Computed values

With ωB97X-D3(BJ), we obtain for gaseous OsMe3⁺ (triplet, cation of: trimethylosmium) a distance from the Os centre to the nearest ligand C atom of 1.983 Å, a longest center-to-ligand Os–C distance of 2.000 Å, a C-Os-C bond angle (min.) of 109 deg and a largest C–Os–C bond angle of 110 deg.